First-principles data

We ran r2SCAN on SiGe (space group F-43m) doped with 7.3×10²⁰ cm⁻³ Pb occupying 3.12% of the Ge sublattice (ordered alloy, periodic array of neutral dopants, at the undoped r2SCAN lattice) (remark: not checked against measurements) and found that its mean Δa/a0 (free cell) is 0.338 %, its Δa/a per unit doping concentration is 4.61 Å^3 and its calculated energy gap change attributable purely to doping-induced lattice strain is 0.016 eV.
We ran r2SCAN on C-doped Si (Fd-3m, 3.9×10²⁰ cm⁻³, 0.781 at.% substitutional C) (periodic array of neutral dopants, at the undoped r2SCAN lattice) and found that its mean Δa/a0 (free cell) is -0.311 % and its Δa/a per unit doping concentration is -8.04 Å^3.